DFT results

r2SCAN gives trigonal KP2N3F2 [P31m] a magnetization M of 0.0 μ_B/atom.
PBE predicts that rutile MnF2 has a formation energy per atom of -2.3 eV per atom. In the lab, it shows a formation enthalpy of -190 kcal/mol (298 K).
r²SCAN+U predicts that tetragonal V2MnHgO6 [I4/mmm] has a magnetization M of 0.0 μ_B/atom.
PBE gives hexagonal Ti2CSe [P6_3/mmc] a rigidity modulus of 118 GPa and a Young modulus of 285 GPa.
r²SCAN+D4 gives trigonal Y2GeI2 [P-3m1] a calculated density of 5.06 g/cm^3 and a formation energy with respect to competing phases of -57 meV per atom.
r2SCAN gives Zr3Ti2SiAs2 [Cmcm] a formation energy per atom of -1.0 eV per atom.
PBE0 gives orthorhombic FeLiRb2O4 [Cmc2_1] a formation energy per atom of -1.5 eV per atom.
r2SCAN predicts that monoclinic CaBr2 [C2/c] has a magnetization M of 0.0 μ_B/atom.